Q: What does PET-MAD-S 1.6 (machine-learned potential) give for Sn2La3Ca3 [Pmmm, no. 47] (-1.5% biaxial strain in the (001) plane)?
A: The energy difference ΔE with respect to the unstrained lattice is 3.193 meV per atom and the average in-plane stress (tensile positive) is -1.103 GPa.

Task: estimate the GGA-PBE result for rocksalt LaP (+2.4% biaxial strain in the (001) plane).
Answer: energy difference ΔE with respect to the unstrained lattice 16.48 meV per atom and average in-plane stress (tensile positive) 3.736 GPa

Q: What does vdW-DF-C09 give for MoSnS4 [P-6m2, no. 187] (-1.2% biaxial strain in the (0001) plane)?
A: The energy difference ΔE with respect to the unstrained lattice is 4.426 meV per atom and the average in-plane stress (tensile positive) is -3.046 GPa.

Q: What does TPSS give for ordered Si0.5Sn0.5 [P63mc, no. 186] (+1% biaxial strain in the (0001) plane, other dimensions held)?
A: The energy difference ΔE with respect to the unstrained lattice is 2.515 meV per atom and the average in-plane stress (tensile positive) is 1.397 GPa.

Task: estimate the SevenNet-0 (machine-learned potential) result for corundum V2O3 [R-3c] (+1.5% biaxial strain in the (0001) plane) (remark: doubtful: it relaxed to a cell whose proportions differ from the given one's by over 8%).
Answer: energy difference ΔE with respect to the unstrained lattice 3.221 meV per atom and average in-plane stress (tensile positive) 3.230 GPa

Task: estimate the GGA-PBE result for a 2D slab of ordered W0.5Mo0.5Se2 (+1.5% uniaxial strain in its plane, at right angles to a shortest lattice vector).
Answer: energy difference ΔE with respect to the unstrained lattice 2.204 meV per atom and 2D uniaxial stress σ (positive in tension) 1.567 N/m

Q: What does GGA-PBEsol give for cubic TiSrO3 (+1% uniaxial strain along [110])?
A: The energy difference ΔE with respect to the unstrained lattice is 0.948 meV per atom and the axial stress under uniaxial loading (tensile positive) is 2.824 GPa.

Task: estimate the GGA-PBE result for InNO4 [P3221, no. 154] (-1% uniaxial strain along [11-20]).
Answer: energy difference ΔE with respect to the unstrained lattice 0.500 meV per atom and axial stress under uniaxial loading (tensile positive) -1.204 GPa